- ZrSn4S2Se8 (Cm), sheet, 2 layers: optB88-vdW calculated electronic band gap 0.2 eV